{"formula": "CaCo(PO4)2", "sg": "C2/m", "xc": "r²SCAN+U", "bulk resistivity times mean free path along the axis where the product is largest [×10⁻¹⁶ Ω m²]": 182, "charge-current spin polarization P_j [%]": 100}